Computed values

When the (010) surface of CsRbSiBrI5 (Imm2) (7.9 Å film) is calculated with PET-OMat-S+D3(BJ) (machine-learned potential), the E_surf is 0.17 J/m^2. We ran PET-OMAD-S (machine-learned potential) on a (100) slab of KLiZnS2 (I-4m2, No. 119) (t_film = 3.9 Å) and found that its E_surf is 0.38 J/m^2.